Simulation summary

Compound & Space group & System & Method & Result \\
\hline
tetragonal vanadium selenide V5Se4 & I4/m & - & GGA-PBEsol & density of electronic states g(E) within roughly 0.2 eV on either side of the Fermi level 0.700 states/eV per atom; G_VRH 71.97 GPa; Hill-averaged Young's modulus 181.6 GPa; elastic stiffness constant C11 201.7 GPa; elastic stiffness constant C12 111.7 GPa; elastic stiffness constant C13 75.76 GPa \\
monoclinic Ga3Al3S6TeSe2 & Cm & +3% (001) biaxial strain & HSE & computed Eg 1.5 eV \\
CsZnCdBO3Cl2 & R3 & - & HSE & unit-cell parameter a 5.150 Å; c 29.74 Å; density ρ 3.211 g cm⁻³; mean distance to the closest neighbouring atom 1.984 Å; shortest Cl–X distance (X in the first shell) 2.276 Å; longest Cl–neighbour distance in the first coordination sphere 2.466 Å \\
orthorhombic Sc4SbS3 & Pmm2 & - & HSE & computed Eg 0.0 eV \\
Y2C3N6 & C2/m & +2% uniaxial strain along [010] & r²SCAN & strain-induced change in total energy 1.469 meV/atom; applied uniaxial stress (σ > 0 for tension) 2.071 GPa \\
rhombohedral LaBaNO & R3m & -2.4% (0001) biaxial strain & GGA-PBEsol & electron effective mass 0.69 mₑ \\
rhombohedral Ba-Sr-In compound BaSrIn2 & R3m & - & GGA-PBEsol & volume 37 Å^3/atom \\
rhombohedral Fe-Co-In compound Fe4CoIn2 & R-3m & - & LDA & net magnetic moment μ 1.4 μB per atom \\